{"compound": "AlMe2Cl adsorbed on α-cristobalite SiO2(101) with 4.9 Si-H per nm²", "system": "intact molecule, surface coverage 0.61 nm^-2", "method": "rev-vdW-DF2//r2SCAN+rVV10", "remark": "not checked against measurements", "adsorption energy referenced to half a gas-phase [AlMe2Cl]2 molecule [eV]": 0.07}
{"compound": "one N2 molecule on free-standing monolayer h-BN with a triangular nine-atom hole (six B and three N) whose 9 rim atoms each carry one H", "method": "rev-vdW-DF2 on r2SCAN+rVV10 geometries", "remark": "r2SCAN+rVV10 missed its lab check on the few such cases measured", "ΔE_ads in the physisorption well (negative when bound) [eV]": -0.137}
{"compound": "H-covered GaN(0001)", "system": "reaction AlCH3(g) → AlCH3* (adsorption of a growth species), H on three top atoms in four, 1.05 nm² cell", "method": "ωB97M-V//r2SCAN+rVV10", "remark": "not checked against measurements", "adsorption energy E_ad (more negative means stronger binding) [eV]": -2.66}
{"compound": "AlMe3 adsorbed on bare β-Si3N4(0001)", "system": "coverage 0.67 per nm², intact", "method": "RPBE-D3//r2SCAN+rVV10", "remark": "not checked against measurements; the surface is metastable, as it has a lower form; at best metastable, as a reacted form is lower in r2SCAN+rVV10", "binding energy relative to ½ Al2Me6(g) (negative = more stable than the free dimer) [eV]": -1.97}
{"compound": "AlCl₃ adsorbed on H-terminated Si(111), with one H on each top Si atom", "system": "intact molecule, surface coverage 0.87 nm^-2", "method": "r2SCAN+rVV10", "remark": "not checked against measurements", "adsorption energy E_ads, with ½ E(Al₂Cl₆) as the adsorbate reference [eV]": 0.10}
{"compound": "AlMe3 adsorbed on amorphous Al2O3 with 7.2 OH per nm²", "system": "intact molecule, surface coverage 0.90 nm^-2", "method": "HSE06-D3//r2SCAN+rVV10", "remark": "not checked against measurements; one small patch, and a learned potential made the glass; the surface is metastable, as it has a lower form; at best metastable, as a reacted form is lower in r2SCAN+rVV10; a bond of the surface opens", "binding energy relative to ½ Al2Me6(g) (negative = more stable than the free dimer) [eV]": -1.41}